Calculated properties

Crystal, Case, Method, Remark, Result
α-cristobalite SiO2(101) with 4.9 single silanols per nm², "reaction O-AlCl2* + N2H4 → O-AlCl(NHNH2)* + HCl (co-reactant's ligand exchange; following O-H* + AlCl3 → O-AlCl2* + HCl; the grafted Al is bonded to one O and one OH of the surface), 1.63 nm² cell", HSE06-D3(BJ)//r2SCAN+rVV10 with a CCSD(T) cluster correction, r2SCAN+rVV10 missed its lab check on barriers; the products lie above the transition state; the saddle covers only part of the step, "activation barrier (from the adsorbed state) 1.53 eV; transition-state energy (relative to the separated reactants) 0.33 eV; overall barrier (largest rise from any state to a later one, desorption included) 1.84 eV"
hydroxylated α-Al2O3(0001) with 15.3 bridging OH per nm², "reaction O-H* + TiCp(NMe2)3 → O-Ti(C5H5)(NMe2)2* + HNMe2 (first ligand exchange), 1.37 nm² supercell", RPBE//r2SCAN+rVV10, r2SCAN+rVV10 missed its lab check on barriers; a lower path may exist, activation barrier (from the adsorbed state) 2.00 eV; transition-state energy (relative to the separated reactants) 2.69 eV; reverse barrier (from the adsorbed products) 0.16 eV
Ge(111) with a monolayer of H (one on each outermost Ge atom), "etch step (*Ge)GeH3 + HF(g) + H2O(g) → *GeH + GeH3F(g) + H2O(g) (HF breaking the last Ge-Ge back bond, with H2O as the proton's relay), 1.25 nm² surface cell", RPBE//r2SCAN+rVV10, r2SCAN+rVV10 missed its lab check on barriers, activation barrier (from the adsorbed state) 1.62 eV; transition-state energy (relative to the separated reactants) 1.39 eV; reverse barrier (from the adsorbed products) 1.35 eV
β-Si3N4(0001) functionalized with 6.0 NH2 and 6.0 NH per square nanometer, "reaction N-SiF3* + NH3 → N-SiF2(NH2)* + HF (co-reactant's ligand exchange; following N-H* + SiF4 → N-SiF3* + HF; the grafted Si is bonded to one NH of the surface), 1.50 nm² supercell", HSE06-D3(BJ)//r2SCAN+rVV10, r2SCAN+rVV10 missed its lab check on barriers, "activation barrier (from the adsorbed state) 0.85 eV; transition-state energy (relative to the separated reactants) 0.34 eV; reverse barrier (from the adsorbed products) 0.32 eV; overall barrier (largest rise from any state to a later one, desorption included) 1.31 eV"
bare GaAs(110) surface, "reaction CCl4(g) → CCl3* + Cl* (dissociative adsorption; CCl3 goes to the As atom and Cl to the Ga atom) at two top atoms that face each other across a trough (bare Ga and bare As), 1.35 nm² surface cell", rev-vdW-DF2//r2SCAN+rVV10, r2SCAN+rVV10 missed its lab check on barriers; its electronic state is in doubt; the path was followed in a higher electronic state, activation barrier (from the adsorbed state) 0.41 eV; transition-state energy (relative to the separated reactants) 0.03 eV; reverse barrier 1.32 eV; overall barrier (largest rise from any state to a later one) 0.41 eV
monoclinic-phase ZrO2(-111) with no adsorbates, "reaction WF5* → WF4* + F* (further dissociation; following WF6 → WF5* + F*; the grafted W is bonded to two O of the surface), 1.33 nm² surface cell", r2SCAN+rVV10, not checked against measurements, activation barrier 0.39 eV; reverse barrier 0.47 eV
(100) silicon with a 2×1 dimer reconstruction and every dimer atom singly I-terminated, "etch step (*Si)2(*SiI)SiI + H2O(g) + H2O(g) → (*Si)2(*SiI)Si(OH) + HI(g) + H2O(g) (H2O replacing I, with a second H2O as the proton's relay), 1.18 nm² surface cell", RPBE//r2SCAN+rVV10, r2SCAN+rVV10 missed its lab check on barriers; a higher saddle may lie on the way; includes the strain of a crowded layer, activation barrier (from the adsorbed state) 1.77 eV; transition-state energy (relative to the separated reactants) 1.64 eV
4H-SiC(11-20) with hydrogen surface termination, "reaction SiH2Cl2(g) + H* → SiH2Cl* + HCl(g) (exchange with a surface group; the molecule's Si atom gives one of its own H atoms to the leaving group, and takes the surface's) at a surface Si atom, 1.07 nm² supercell", r2SCAN+rVV10, not checked against measurements; a lower path may exist, "activation barrier (from the adsorbed state) 2.70 eV; transition-state energy (relative to the separated reactants) 2.39 eV; reverse barrier (from the adsorbed products) 1.72 eV; overall barrier (largest rise from any state to a later one, desorption included) 2.70 eV"
bare rutile GeO2(110), "etch step *Ge + *OH + HCl(g) → *Ge-Cl + H2O(g) (HCl turning OH into H2O; once the site has reacted with 1 HCl), 1.07 nm² cell", r2SCAN+rVV10, not checked against measurements; sensitive to the slab's thickness, activation barrier (from the adsorbed state) 0.09 eV; transition-state energy (relative to the separated reactants) -0.50 eV; reverse barrier (from the adsorbed products) 0.16 eV
amorphous Ta2O5 surface bearing 4.7 OH groups per nm², "reaction O-H* + O-Hf(NMe2)3* → (O)2Hf(NMe2)2* + HNMe2 (later ligand exchange; following O-H* + Hf(NMe2)4 → O-Hf(NMe2)3* + HNMe2; the grafted Hf is bonded to one O and one OH of the surface), 1.27 nm² surface cell", ωB97M-V//r2SCAN+rVV10, r2SCAN+rVV10 missed its lab check on barriers; one patch of a glass that a learned potential made; the starting surface has a lower form, activation barrier (from the start of the path) 0.90 eV; reverse barrier (from the adsorbed products) 1.33 eV
otherwise H-covered Si(001)-(2×1) with SB steps (rebonded), "reaction Br* + H* → HBr(g) (recombinative desorption) at two neighbouring rebonded atoms at a step's foot (Ge-Br and Ge-H), 4.73 nm² surface cell", RPBE//r2SCAN+rVV10, "r2SCAN+rVV10 missed its lab check on barriers; a state with two lone dangling bonds may have a lower, spin-polarized form; no saddle was found", activation barrier 2.06 eV
"hydroxylated bixbyite Y2O3(111), with 3.1 bridging OH per nm²", "etch step *Y + *OH + HCl(g) + H2O(g) → *Y-Cl + H2O(g) + H2O(g) (HCl turning OH into H2O, with H2O as the proton's relay), 1.94 nm² surface cell", RPBE//r2SCAN+rVV10, not checked against measurements; a barrierless path may exist; a lower path may exist; the barrier may be largely the molecule's release from another site, "activation barrier (from the adsorbed state) 0.17 eV; transition-state energy (relative to the separated reactants) -0.06 eV; reverse barrier (from the adsorbed products) 1.58 eV; overall barrier (largest rise from any state to a later one, desorption included) 0.70 eV"
adsorbate-free In0.5Ga0.5As(110), "etch step *InF + HF(g) → *InF-F + H (on 1 As) (HF splitting its H-F bond; once the site has reacted with 1 HF), 1.46 nm² surface cell", r2SCAN+rVV10, not checked against measurements; a higher saddle may lie on the way; the alloy is an ordered stand-in; the saddle covers only a later part of the step, activation barrier (from the adsorbed state) 1.06 eV; transition-state energy (relative to the separated reactants) -0.20 eV
fluorinated wurtzite ZnO(10-10) with 11.9 F/nm², "ligand transfer F* + B(OCH3)3 → OCH3* + BF(OCH3)2, which hands OCH3 to a top Zn atom (originally bonded to 4 F and 1 O), 1.34 nm² surface cell", ωB97M-V//r2SCAN+rVV10, "r2SCAN+rVV10 missed its lab check on barriers; a higher saddle may lie on the way; a lower path may exist; the surface is metastable, as it has a lower form", "activation barrier (from the adsorbed state) 0.87 eV; overall barrier (largest rise from any state to a later one, desorption included) 1.27 eV"
Al2SiO5 glass, "reaction Al-O + HCl → Al-Cl + H-O of one molecule with one Al-O bond, one typical site with d(Al–O) = 1.81 Å, CN(attacked Al) = 4 O, CN(leaving O) = 1 Si + 2 Al, angles at O = 112° and 122° to this bond", rev-vdW-DF2 on r2SCAN+rVV10 geometries, "barely checked against measurements; a learned potential made the glass; other bonds change too; probably about 0.2 eV too low, to judge by coupled cluster on molecules; the search is unsure in glasses with a metal; includes the molecule's move from another atom, where it may react more easily", activation barrier (from the molecule's lowest state beside the bond) 1.99 eV
chlorine-terminated m-HfO2(-111) with a Cl surface density of 9.2 nm⁻², "ligand transfer Cl* + HI → I* + HCl, which hands I to a top Hf atom (originally bonded to 4 O and 3 Cl), 1.31 nm² surface cell", HSE06-D3(BJ)//r2SCAN+rVV10, r2SCAN+rVV10 missed its lab check on barriers; a lower path may exist; includes the strain of a crowded layer; the saddle may be that of another motion, activation barrier (from the adsorbed state) 1.49 eV; transition-state energy (relative to the separated reactants) 1.11 eV
ZnF2(110), "ligand transfer F* + SiCl3(CH3) → Cl* + SiFCl2(CH3), which hands Cl to a top Zn atom (originally bonded to 5 F), 1.65 nm² cell", HSE06-D3(BJ)//r2SCAN+rVV10, r2SCAN+rVV10 missed its lab check on barriers, activation barrier (from the adsorbed state) 0.78 eV; transition-state energy (relative to the separated reactants) -0.16 eV; reverse barrier (from the adsorbed products) 1.01 eV
clean (110) surface of InP, "reaction H2O → OH* + H* (dissociative adsorption), 1.47 nm² surface cell", RPBE//r2SCAN+rVV10, r2SCAN+rVV10 missed its lab check on barriers, activation barrier (from the adsorbed state) 1.39 eV; transition-state energy (relative to the separated reactants) 0.90 eV; reverse barrier (from an intermediate) 0.19 eV
amorphous AlOF, "ligand transfer F* + Zn(C2H5)2 → C2H5* + ZnF(C2H5), which hands C2H5 to a top Al atom (originally bonded to 4 F and 2 O), 1.39 nm² cell", RPBE//r2SCAN+rVV10, r2SCAN+rVV10 missed its lab check on barriers; one site of one small amorphous model; the starting site has a lower form, activation barrier (from the adsorbed state) 1.32 eV; transition-state energy (relative to the separated reactants) 1.89 eV; reverse barrier (from the adsorbed products) 0.27 eV
adsorbate-free Pt(111), "reaction OMe* → O* + CH3* (ligand's decomposition on a metal; following MeOH → OMe* + H), 1.07 nm² surface cell", RPBE//r2SCAN+rVV10, not checked against measurements; its electronic state is in doubt, activation barrier 1.39 eV; reverse barrier 1.47 eV
Ga2O3 glass, "reaction Ga-O + NH3 → Ga-NH2 + H-O of one molecule with one Ga-O bond, attack at the Ga of one GaO4 unit, 1.84 Å bond taken as typical, leaving O shared by 3 Ga at 114° and 114° to this bond", r2SCAN on r2SCAN+rVV10 geometries, "barely checked against measurements; a learned potential made the glass; other bonds change too; probably about 0.2 eV too low, to judge by coupled cluster on molecules; the search is unsure in glasses with a metal; includes the molecule's move from another atom, where it may react more easily; the attacked bond doesn't fully break", activation barrier (from the molecule's lowest state beside the bond) 2.18 eV
amorphous Si42C10O64 cell representing H-free SiOC with 9 at.% C, "reaction Si-O + CH3OH → Si-OCH3 + H-O of one molecule with one Si-O bond, representative scissile bond of 1.67 Å, attacked Si center bearing 3 O and 1 C, departing O 2-fold coordinated by Si with a bond angle of 131°", r2SCAN on r2SCAN+rVV10 geometries, "barely checked against measurements; the glass is a bond-switching model; other bonds change too; probably about 0.2 eV too low, to judge by coupled cluster on molecules; includes the molecule's move from another atom, where it may react more easily", activation barrier (from the molecule's lowest state beside the bond) 2.49 eV